Compound	Space group	Method	Calculated E_gap [eV]
ZnCdO2	#115	PBE	0.00